Simulation summary

Q: What does optPBE-vdW give for theta-MnN (ε_biax = +1.6% in the (001) plane)?
A: The magnetic moment per atom is 0.00 Bohr magnetons per atom.

Q: What does LDA give for Na₂Ni₃ (C2/m)?
A: The magnetic moment per atom is 0.17 Bohr magnetons per atom.

When NbCo2Al (Fm-3m) is measured, the saturation moment per atom is 0.338 μB (at 4.2 or 5 K).
Q: What does HSE06 give for Heusler NbCo₂Al?
A: The magnetic moment per atom is 0.51 Bohr magnetons per atom.

Task: estimate the SCAN result for NaMoCl₆ (R-3) (ε_[0001] = +1%, uniaxial).
Answer: magnetic moment per atom 0.12 Bohr magnetons per atom

Q: What does HSE06 give for SrNi₄O₈ (R-3m)?
A: The magnetic moment per atom is 0.15 Bohr magnetons per atom.

Task: estimate the PBEsol result for Ti₂Si₂O₇ (C2/m).
Answer: magnetic moment per atom 0.17 Bohr magnetons per atom

Task: estimate the HSE06+D3(BJ) result for TiSTe (P-6m2) (at a pressure of 6 GPa).
Answer: magnetic moment per atom 0.07 Bohr magnetons per atom

Task: estimate the r2SCAN+rVV10 result for CoNiCd₂ (P4/mmm) (remark: doubtful).
Answer: magnetic moment per atom 0.38 Bohr magnetons per atom

Q: What does r2SCAN+rVV10 give for L10 PtMn (ε_[001] = +0.8%, uniaxial)?
A: The magnetic moment per atom is 0.00 Bohr magnetons per atom.

Q: What does r2SCAN+rVV10 give for HfRhCo₄ (F-43m) (in the NbRhCo₄ lattice)?
A: The magnetic moment per atom is 1.15 Bohr magnetons per atom.

Q: What does r2SCAN give for LiFeZr₂O₆ (R3)?
A: The magnetic moment per atom is 0.50 Bohr magnetons per atom.

Task: estimate the BEEF-vdW result for Pb2NiF6 (P-3).
Answer: magnetic moment per atom 0.22 Bohr magnetons per atom

Task: estimate the BEEF-vdW result for CuNiGe3O8 (Cm) (-0.75% biaxial strain in the (100) plane) (remark: doubtful: the cell isn't fully relaxed).
Answer: magnetic moment per atom 0.23 Bohr magnetons per atom

Task: estimate the r2SCAN result for Ti2Mn2AlGa3 (I4mm).
Answer: magnetic moment per atom 0.81 Bohr magnetons per atom

Task: estimate the PBEsol result for CaFeOS (P2₁) (ε_biax = +1.2% in the (100) plane).
Answer: magnetic moment per atom 0.00 Bohr magnetons per atom

Task: estimate the PBEsol result for FePd2Cu (Fmmm).
Answer: magnetic moment per atom 0.94 Bohr magnetons per atom

Task: estimate the PBEsol result for RhNi₇ (Fm-3m).
Answer: magnetic moment per atom 0.66 Bohr magnetons per atom

Q: What does HSE06 give for MnPt₂Ga (Fm-3m)?
A: The magnetic moment per atom is 1.15 Bohr magnetons per atom.

Q: What does BEEF-vdW give for SrRuTeO₆ (P312)?
A: The magnetic moment per atom is 0.22 Bohr magnetons per atom.

Task: estimate the PBEsol result for Ti₄Cd₃ (P6/mmm) (in the Ti₄In₃ lattice).
Answer: magnetic moment per atom 0.15 Bohr magnetons per atom

Q: What does optB88-vdW give for Ru2Ir2Co (Immm)?
A: The magnetic moment per atom is 0.14 Bohr magnetons per atom.

Q: What does PBEsol give for Mn₂SnSe₄ (Cmmm)?
A: The magnetic moment per atom is 0.00 Bohr magnetons per atom.

Task: estimate the r2SCAN+rVV10 result for MnNiPtAl (F-43m).
Answer: magnetic moment per atom 1.17 Bohr magnetons per atom

Task: estimate the LDA result for Fe₂PbO₄ spinel (remark: not the ground state).
Answer: magnetic moment per atom 1.26 Bohr magnetons per atom

Task: estimate the PBEsol result for CoMn (Pm-3m).
Answer: magnetic moment per atom 1.99 Bohr magnetons per atom

Task: estimate the rVV10 result for MoSnO₂ (C2/m).
Answer: magnetic moment per atom 0.00 Bohr magnetons per atom

Q: What does BEEF-vdW give for Mg2NiO3 (P-3m1)?
A: The magnetic moment per atom is 0.33 Bohr magnetons per atom.

In the lab, MnAu4 (I4/m) shows a saturation moment per atom of 0.83 μB (macroscopic magnetization).
Task: estimate the HSEsol result for MnAu₄ (C2/m) (remark: not the ground state).
Answer: magnetic moment per atom 0.00 Bohr magnetons per atom

Q: What does optB88-vdW give for Ca₂CoNiIn₄ (Amm2) (in the Ca₂NiAuIn₄ lattice)?
A: The magnetic moment per atom is 0.06 Bohr magnetons per atom.

Task: estimate the SOGGA result for Li₃Ru (P6₃/mmc).
Answer: magnetic moment per atom 0.16 Bohr magnetons per atom

Q: What does PBEsol+SOC give for Pd3CoAg2 (P4/mmm)?
A: The magnetic moment per atom is 0.42 Bohr magnetons per atom.

Task: estimate the PBEsol result for Mn₃Co₄Sn (I4/mmm).
Answer: magnetic moment per atom 1.62 Bohr magnetons per atom